crystal & symmetry & system & method & remark & result \\
\hline
Cu on Si's site near the interface of pseudomorphic Si0.75Ge0.25 on Si(001) & - & 2.0 Å from interface 1 on the Si0.75Ge0.25 side, site with 4 Si neighbors & TASK & one site in one model & disproportionation energy U_eff for 2 D^q → D^(q+1) + D^(q−1), q = 0 0.25 eV; disproportionation energy U_eff for 2 D^q → D^(q+1) + D^(q−1), q = -1 0.55 eV; disproportionation energy U_eff for 2 D^q → D^(q+1) + D^(q−1), q = -2 0.34 eV \\
atomic C adsorbed on Si-terminated NbSi2(10-12) precovered with 11.7 O per nm² & - & 1.53 nm² cell & rev-vdW-DF2 & this method missed its lab check on clean surfaces; the surface itself rearranges; the layer has a lower arrangement that the search missed; may include a further rebuilding of the surface & reaction energy of formation from gaseous CH4 and gaseous H2 2.11 eV; shift in adsorption energy vs. the clean surface (positive if weaker) 0.35 eV \\
the gas-phase protolysis Zr(NH2)2Cl2 + NH3 → Zr(NH2)3Cl + HCl & - & - & ωB97X-D3(BJ) & - & length of the new zirconium–nitrogen bond in the first reaction product 2.03 Å; Mayer bond order (MBO) of the newly formed Zr–N bond in the first product 1.04; net atomic charge of Zr in the first product by Hirshfeld partitioning 0.74 e; new H–Cl bond length in the second product 1.28 Å; Mayer bond order of the new H-Cl bond in the second product 0.99 \\
reaction MoO2(acac)2* → MoO2(acac)* + acac* on Mo(110) precovered with 24.0 B per nm² & - & 1.75 nm² cell, acac: acetylacetonate & r2SCAN+rVV10//rev-vdW-DF2 & the same calculation in rev-vdW-DF2 missed its lab check on clean surfaces' barriers; a ligand has nearly left the adsorbed molecule; the search may have missed a lower arrangement of the layer; the saddle is mainly another motion than the bond's breaking & activation barrier relative to the adsorbed reactant 1.21 eV \\
rutile SnO2 & P42/mnm & (Nb_Sn–Al_Sn) defect complex, charge +1, spin 1/2, about Cs symmetry, nucleus: Sn with 6 O at 2.01 to 2.22 Å, 2.22 Å from the atom with the most spin & DD-PBE0 on HSE06 geometries & - & atomic spin population (Voronoi partitioning) -0.006 electrons \\
cubic Y2O3 & Ia-3 & (O_i–O_i) defect complex, charge +1, spin 1/2, about C1 symmetry, nucleus: Y with 6 O at 2.16 to 2.32 Å, 2.3 Å from the atom with the most spin & PBEsol on HSE06 geometries & - & atomic spin population (Voronoi partitioning) -0.003 electrons \\
NiSi & Pnma & isolated 1.11 nm thick (001) slab, conduction along [100] at 300 K, slab of 16 atomic layers cleaved to leave Si 0.59 Å above the underlying Ni plane on each face, ordered array of 5.9 O adatoms per nm² on the upper face & RPBE on rescaled r2SCAN geometries & not checked against measurements & ballistic conductance per unit width G/W 6.87 G₀/nm; G_ballistic/A 0.470 ×10¹⁵ S/m²; ballistic conductance per unit area relative to bulk 0.738; conductivity normalised by its bulk value at the same constant τ 0.463; G_bal/G_bal,clean along the same crystal direction 1.13 \\
gaseous CBr2 & - & name: dibromomethylene & binary-encounter-Bethe (BEB) theory on G0W0 levels//ωB97X-D3(BJ) & not checked against measurements & σ_ion (total, electron impact, 70 eV) 10.3 Å²; σ_ion (total, electron impact, 100 eV) 9.71 Å²; σ_ion (total, electron impact, 200 eV) 7.32 Å²; σ_ion (total, electron impact, 500 eV) 4.12 Å²; σ_ion (total, electron impact, 1000 eV) 2.45 Å² \\
GaAlAs2 (P-4m2) with Zn on 6.25% of the Ga sites (6.8×10²⁰ cm⁻³) & - & ordered alloy, periodic array of neutral dopants, at the undoped r2SCAN lattice, no spin-orbit coupling & DFT-r2SCAN & the same calculation in HSE06 missed its lab check & doping-induced increase in optical bandgap 0.267 eV; optical effective mass of the valence-band holes 0.493 m_0; unscreened plasma frequency 1.38 eV \\
gas-phase ion-pair formation e⁻ + Ge(NMe2) → Ge⁻ + NMe2⁺ (rearranged) + e⁻ & - & - & r2SCAN-D4//ωB97X-D3(BJ) & not checked against measurements & thermodynamic energy threshold E_thr at 0 K 7.68 eV \\
(111) surface of germanium with every outermost atom terminated by a single hydrogen atom & - & etch step (*Ge)2GeCl2 + HCl(g) → (*Ge)GeCl3 + *GeH (HCl breaking the Ge-Ge back bond; once the site has reacted with 1 HCl), cell area 1.25 nm² & r2SCAN+rVV10 & this method missed its lab check on barriers & activation energy from the adsorbed state 1.75 eV; transition-state energy minus the sum of the isolated reactant energies 1.49 eV; backward barrier 1.50 eV \\
non-crystalline In–Ga–Zn oxide with [In]:[Ga]:[Zn] = 1:1:4 & - & O atom (bonded to 1 Ga and 3 Zn at 1.82 to 2.08 Å), quenched, defect-free, sample ID 5 & LAK on r2SCAN geometries & such values missed their lab check; a learned potential made the glass & ¹⁷O quadrupolar coupling constant C_Q -2.48 MHz \\
amorphous Ga-Zn oxide (Ga:Zn = 5:1) & - & Ga atom (bonded to 5 O; 3.74 Å from the defect) at interstitial H (charge +1; as a hydroxyl; nearest metals Ga at 2.5 Å, Ga at 2.5 Å, Ga at 2.8 Å, Zn at 3.1 Å and Zn at 3.3 Å) & HSE06 on r2SCAN geometries & such values missed their lab check; a learned potential made the glass & C_Q (e²qQ/h) of ⁷¹Ga -22.2 MHz \\
RuSi & Pm-3m & vanadium incorporated on the Si sublattice & optB86b-vdW on r2SCAN geometries & not checked against measurements; the lone guest isn't fully relaxed; a moment differs between the k-meshes & V impurity formation energy, referenced to bulk V and bulk Si 0.53 eV \\
homogeneous gas-phase protolytic reaction between HfHF3 and H2 producing HfH2F2 and HF & - & - & collision-limit rate theory on PW6B95-D3(BJ)//ωB97X-D3(BJ) & the same calculation in ωB97M-V missed its lab check on rates; no saddle was found, and the real rate may be far lower & decadic logarithm of an upper limit on the reaction rate constant in cm³ per molecule per second at 100 °C in the high-pressure limit -39.0; decadic logarithm of an upper limit on the reaction rate constant in cm³ per molecule per second at 200 °C in the high-pressure limit -32.4; decadic logarithm of an upper limit on the reaction rate constant in cm³ per molecule per second at 300 °C in the high-pressure limit -28.1; decadic logarithm of an upper limit on the reaction rate constant in cm³ per molecule per second at 400 °C in the high-pressure limit -25.1 \\
low-cristobalite SiO2(101) (single-silanol coverage: 4.9 nm⁻²) & - & band of the O-H stretch of weakly hydrogen-bonded OH bonded to Si (the 2nd highest in wavenumber of 3 such; one mode per cell) at the reacting site after the step Hf-O-H* + ZrCl4 → Hf-O-ZrCl3* + HCl (earlier: HfCl4 binds at O-H and loses Cl as HCl, then H2O replaces the grafted group's Cl with OH, releasing HCl (three times)), 1.6 nm² surface cell & rev-vdW-DF2 & the product may have lower forms & mean length of the bonds involved in the stretch 0.979 Å \\
fluorinated monoclinic HfO2(-111), with 18.3 F per nm² & - & ligand transfer F* + AlCl3 → Cl* + AlFCl2, which hands Cl to a top Hf atom (originally bonded to 5 F and 3 O), 1.31 nm² cell & RPBE//r2SCAN+rVV10 & not checked against measurements; the starting site has a lower form; the surface is metastable, as it has a lower form & ΔE_min of the bound states found relative to the separated reactants -0.15 eV \\
HfC & Fm-3m & point defect Zn_Hf, chemical potentials bounded by the elemental phases or spontaneous vacancy formation, competing compounds not considered & RPBE on r2SCAN geometries & not checked against measurements & Zn impurity formation energy in the Hf-rich limit, referenced to bulk Zn 5.45 eV; Zn impurity formation energy in the C-rich limit, referenced to bulk Zn 4.33 eV \\
non-crystalline In–Ga–Zn oxide with [In]:[Ga]:[Zn] = 1:3:2 & - & O atom (bonded to 1 In, 1 Ga and 2 Zn; 2.64 Å from the defect) at an O vacancy (charge +2; the missing O was bonded to 1 In, 2 Ga and 1 Zn; nearest metals In at 2.0 Å, Ga at 2.3 Å, Zn at 2.4 Å, Ga at 2.4 Å and In at 2.7 Å) & HSE06 on r2SCAN geometries & such values missed their lab check; a learned potential made the glass; includes a lasting rearrangement of the glass & ¹⁷O quadrupolar coupling constant C_Q 2.78 MHz \\
Si2H6* → SiH3SiH2* + H* step on PtSi(011) with Si termination, axes b < a < c, and 17.7 Pt per nm² preadsorbed & - & supercell area of 1.58 nm² & r2SCAN+rVV10//rev-vdW-DF2 & the same calculation in rev-vdW-DF2 missed its lab check on clean surfaces' barriers; no saddle, as the path falls straight to the products; a reactant or product has no intact minimum & energy of the highest point on the proposed path relative to the gas-phase reactant -0.43 eV \\
amorphous Ga2O3 & - & O atom (neighbours Ga at 1.77 Å (which has 4 O), Ga at 1.78 Å (4 O); 1.89 Å from the defect) at an O vacancy (charge +2; the missing O was bonded to 3 Ga; nearest metals Ga at 2.4 Å, Ga at 2.7 Å, Ga at 2.8 Å, Ga at 3.0 Å and Ga at 3.0 Å), 1 eV broadening, energy scale calibrated to ZnO's measured peak & r2SCAN with half a core hole & such values missed their lab check; a learned potential made the glass & energy of the 5th of 5 peaks in the oxygen K-edge X-ray absorption spectrum 545.4 eV \\
C & Fd-3m & B on C's site next to Ge on C's site, charge 0, spin 1/2, about C3v symmetry, nucleus: B with 3 C at 1.54 Å and 1 Ge at 1.86 Å, part of the defect and with the most spin & r2SCAN on HSE06 geometries & - & C_Q(¹¹B) 1.96 MHz; atomic spin population (Voronoi partitioning) 0.272 electrons \\
gas-phase abstraction Pt(CH3)2(cod) + Br → Pt(CH2)(CH3)(cod) + HBr & - & cod: 1,5-cyclooctadiene & r2SCAN-D4//ωB97X-D3(BJ) & the same calculation in ωB97M-V missed its lab check on transition metals' reaction enthalpies & enthalpy of reaction at 298 K 18.7 kJ/mol \\
zinc blende ZnSe & - & point defect Se_Zn, total spin moment of 1 μB in the +1 charge state and 0 μB in the 0 charge state & DFT-r2SCAN & such barriers missed their lab check, and real ones can be far lower & nonradiative electron capture barrier in the Marcus approximation, charge state +1 before capture 0.87 eV; ΔE_b for hole capture, q = 0 (classical, from potential energy curves along the configuration coordinate) 0.00 eV; Marcus barrier for valence-band hole capture by the 0 charge state 0.01 eV \\
amorphous In-Ga-Zn oxide (In:Ga:Zn = 10:1:1) & - & O atom (bonded to 3 In and 1 Ga; 2.41 Å from the defect) at an O vacancy holding one H (charge +1; as H on metal; the missing O was bonded to 2 In and 1 Ga; nearest metals In at 1.8 Å, In at 2.2 Å, Ga at 2.8 Å, In at 3.2 Å and In at 3.6 Å) & DFT-r2SCAN & such values missed their lab check; a learned potential made the glass & ¹⁷O quadrupolar coupling constant C_Q -3.41 MHz; EFG asymmetry parameter η 0.61 \\
bilayer of GaSe-type GaInS2 (S-In-Ga-S from the bottom) on HfSe2 in AbC AbbA stacking & - & site order bottom to top, uppercase = anion, coherently strained layers & DFT (LDA) & not checked against measurements & interlayer distance between facing atomic planes 2.829 Å; change in electrostatic potential from the bottom vacuum to the top vacuum 373.0 mV; interlayer shear mode (SM) frequency for rigid layers 17.1 cm^-1; rigid-layer breathing mode frequency 29.9 cm^-1 \\
slab of Pca2_1 Hf0.5Zr0.5O2(111) in contact on both sides with the (111) surface of short-circuited rhodium electrodes & - & 6 cation planes thick, ordered alloy, fcc Rh strained to fit the film, abrupt single-domain model, polarization counted from cubic fluorite, with 1/2 N added for each outermost cation at its top interface, polarized toward the top interface & r2SCAN+rVV10 & not checked against measurements & out-of-plane electric field E_film (negative if opposed to the polarization P) 1.6 MV/cm \\
WSi2 & I4/mmm & C migration by the interstitial mechanism, in the slowest direction, along [001] & RPBE + harmonic transition-state theory on rescaled r2SCAN geometries and vibrations & not checked against measurements; most of the impurity would be trapped at vacancies, so a measured diffusivity would be lower & log10 of the diffusion coefficient in m²/s at 100 °C -20.8; log10 of the diffusion coefficient in m²/s at 400 °C -14.3; log10 of the diffusion coefficient in m²/s at 800 °C -11.2; activation energy for diffusion from the Arrhenius slope at 400 °C 1.09 eV; log10 D_0 (D_0 in m²/s, T = 400 °C) -6.1 \\
amorphous In-Ga oxide (In:Ga = 1:1) & - & In atom (with a share of the trapped electrons; neighbours O at 2.11, 2.15, 2.15, 2.26 and 2.47 Å; nearest metal Ga at 3.06 Å; 2.13 Å from the defect) at an O vacancy (charge 0; the missing O was bonded to 3 In and 1 Ga; nearest metals Ga at 1.6 Å, In at 2.1 Å, In at 2.3 Å, In at 2.6 Å and In at 3.2 Å) & HSE06 ΔSCF on r2SCAN geometries & not checked against measurements; a learned potential made the glass & In 3d BE shift vs. mean In BE of the defect-free film -0.38 eV \\
a-In2O3 & - & reaction In-O + NH3 → In-NH2 + H-O of one molecule with one In-O bond, a single bond of length 2.1 Å selected for low TS energy, target In bound to 5 O, departing O bound to 4 In at 109°, 122° and 123° from the bond & r2SCAN+rVV10 & a learned potential made the glass; other bonds change too; includes a lasting rearrangement of the glass & zero-point energy correction to the pre-reaction complex energy (relative to the free gas and the empty glass) 0.13 eV; ZPE-corrected minus uncorrected reaction energy (both measured from the free gas and the empty glass) 0.11 eV \\
amorphous InGaZnO4 cooled from the melt at 270 K/ps & - & hydroxyl's O at interstitial H (charge +1) & LAK on r2SCAN geometries & such values missed their lab check; a learned potential made the glass; some sites include a lasting rearrangement of the glass & mean absolute nuclear quadrupole coupling constant C_Q of oxygen-17 across 36 sites 5.75 MHz; unsigned ¹⁷O QCC (C_Q), min. over 36 sites 3.05 MHz; ¹⁷O NMR quadrupolar coupling magnitude abs(C_Q), highest of 36 sites 7.21 MHz; ¹⁷O NQCC (C_Q) magnitude scatter (1σ, N = 36 sites) 0.93 MHz; mean absolute nuclear quadrupole coupling constant C_Q of oxygen-17 across the 7 sites bonded to 2 indium and 1 zinc neighbours 5.63 MHz \\
A-type La2O3 & - & point defect Sb_La, total magnetization (μB): 0 for q = +2, 1 for q = +1, metastable minimum for q = +1 & DFT-r2SCAN & one charge is never the lowest (negative U); such values missed their lab check & E_rel (q = +2, from the q = +1 geometry) 2.25 eV \\